Calculated properties

Crystal & Symmetry & System & experiment & Theory & Remark & Result \\
\hline
KScSn2O6 & Pmm2 & ε_biax = +0.75% in the (010) plane & - & PBE & doubtful & harmonic average of the effective mass of holes over crystal directions 3.247 mₑ \\
GeSi2N4 & Pm & -0.5% biaxial strain in the (100) plane & - & PBEsol & - & harmonic average of the effective mass of holes over crystal directions 1.213 mₑ; strain energy Es 0.873 meV atom⁻¹; mean in-plane normal stress in the tension-positive convention -2.068 GPa \\
ordered Ga1.5Al0.5O3 & R3 & +1.2% [11-20] uniaxial strain & - & PBEsol & doubtful & harmonic average of the effective mass of holes over crystal directions 1.454 mₑ \\
Hf2ZrS6 & C2/m & - & - & GLLB-SC & - & harmonic average of the effective mass of holes over crystal directions 0.723 mₑ \\
rhodochrosite (MnCO3) & R-3c & ε_biax = -0.5% in the (10-10) plane & - & LDA+U & doubtful & harmonic average of the effective mass of holes over crystal directions 2.144 mₑ \\
Sr2ZrTiO6 & P4/mmm & - & - & PBEsol & doubtful & harmonic average of the effective mass of holes over crystal directions 1.259 mₑ \\
β-Y2Si2O7 & C2/m & - & - & PBE & - & harmonic average of the effective mass of holes over crystal directions 2.529 mₑ \\
AlB3N4 & Imm2 & pressurized to 1.5 GPa & - & LDA & doubtful & harmonic average of the effective mass of holes over crystal directions 1.073 mₑ \\
Si5GeN8 & Cc & +4.5% shear strain between [001] and [010] & - & r²SCAN & doubtful & harmonic average of the effective mass of holes over crystal directions 1.389 mₑ \\
SnGeS2 & Cmc21 & - & - & rev-vdW-DF2 & - & harmonic average of the effective mass of holes over crystal directions 0.352 mₑ \\
PbSeO3 & - & sheet & - & WC & - & harmonic average of the effective mass of holes over crystal directions 2.256 mₑ \\
SiC & P3m1 & at 1.5 GPa & SiC (6H, P63mc): hole mass = 1 m_e (p-type, Hall measurements) & GFN1-xTB (tight binding) & - & harmonic average of the effective mass of holes over crystal directions 0.925 mₑ \\